Crystal  Case  Functional  Remark  Length of the new Sn-O bond in the product [Å]
hydroxylated bixbyite In2O3(111), with 3.4 bridging OH per nm²  reaction O-H* + SnMe4 → O-SnMe3* + CH4 (first ligand exchange), 1.78 nm² cell  r2SCAN+rVV10  -  2.06
hydroxylated ZnO (wurtzite) (0001), 5.6 bridging OH/nm^2  reaction O-H* + Sn(OMe)4 → O-Sn(OMe)3* + MeOH (first ligand exchange), 1.08 nm² slab cell  r2SCAN+rVV10  the polar slab has an unscreened field  1.93